Calculated properties

Formula & Case & Theory & Remark & Result \\
\hline
substrate-free Hf$_{0.5}$Zr$_{0.5}$O$_{2}$ film 6 cation layers thick, cut parallel to the (100) plane of the antipolar Pbca crystal & hkl for a 10.0 × 5.2 × 5.1 Å cell, Hf/Zr planes alternating, 1 × (O → NH) per face per 27 Å² & r2SCAN+rVV10 & not checked against measurements & avg. M–NH bond length (surface NH, bound to 2 cations) 2.15 angstrom; average Bader charge of surface NH bonded to 2 cations -1.17 e; avg. bond length of surface O (CN = 2) 2.03 angstrom; mean QTAIM charge of surface O with 2 nearest-neighbour cations -1.28 e; avg. bond length of surface O (CN = 3) 2.10 angstrom; mean QTAIM charge of surface O with 3 nearest-neighbour cations -1.33 e \\
a free-standing (001) film of 6 cation layers cut from polar orthorhombic (Pca21) HfO2 & polar axis c, with 1 × (O replaced by NH) on each face per 26 Å² cell, faces named by its polarization as cut & r2SCAN+rVV10 & not checked against measurements; the film left that phase as it relaxed, and what it became depends on the search & mean bond distance to the cations for 2-coordinate NH on the negatively polarised face 2.11 angstrom; average QTAIM charge of NH with 2 cation neighbors at the surface with negative polarization charge -1.17 e; avg. O bond length (O CN = 2, negative polar face) 2.01 angstrom; avg. O Bader charge (bound to 2 cations, negative polar face) -1.28 e; avg. O bond length (O CN = 3, negative polar face) 2.05 angstrom; avg. O Bader charge (bound to 3 cations, negative polar face) -1.28 e \\
substrate-free ZrO$_{2}$ film 6 cation layers thick, cut parallel to the (100) plane of the antipolar Pbca crystal & Miller indices referred to a 10.1 × 5.3 × 5.1 Å cell, NH substituted for O, 1 per 27 Å² surface cell on each side & r2SCAN+rVV10 & not checked against measurements & avg. M–NH bond length (surface NH, bound to 2 cations) 2.16 angstrom; average Bader charge of surface NH bonded to 2 cations -1.17 e; avg. bond length of surface O (CN = 2) 2.04 angstrom; mean QTAIM charge of surface O with 2 nearest-neighbour cations -1.28 e; avg. bond length of surface O (CN = 3) 2.12 angstrom; mean QTAIM charge of surface O with 3 nearest-neighbour cations -1.34 e \\